First-principles data

Formula, Space group, Functional, Result
SmMn₂Si₂, "I4/mmm, tetragonal", DFT-LDA, electronic density of states near the Fermi level (within about 0.2 eV) 2.486 states/eV per atom; electron spin polarization in an energy window around E_F 73.49 %; maximum local spin moment 5.383 μ_B
ZnCNi3, Pm-3m, SCAN, electronic density of states near the Fermi level (within about 0.2 eV) 0.772 states/eV per atom